Simulation summary

When As2SSeI2 (Pmn21) is calculated with PET-MAD-S 1.6+D3(BJ) (machine-learned potential), the ΔHf is -0.3 eV/atom.
When AuPt (P4/nmm) (SL with (m, n) = (2, 2)) is calculated with GGA-PBE, the density ρ is 19.46 g/cm³, the mean distance to the closest neighbouring atom is 2.821 Å, the a-axis lattice constant is 2.842 Å, the lattice constant c is 8.282 Å, the mean separation ⟨d⟩ between platinum and its 12 closest neighbors is 2.844 Å and the mean separation ⟨d⟩ between gold and its 12 closest neighbors is 2.899 Å.
When WNbTi2Zr2N6 (P3m1) (SL with (m, n) = (2, 2)) is calculated with GGA-PBEsol, the density ρ is 8.496 g/cm³, the mean distance to the closest neighbouring atom is 2.160 Å, the a-axis lattice constant is 3.082 Å, the lattice constant c is 30.37 Å, the mean separation ⟨d⟩ between niobium and its 6 closest neighbors is 2.195 Å and the mean separation ⟨d⟩ between tungsten and its 6 closest neighbors is 2.158 Å.
When CoPtSi2 (P4mm) is calculated with GGA-PBE (remark: doubtful), the density of electronic states g(E) within roughly 0.4 eV on either side of the Fermi level is 0.485 states/eV per atom.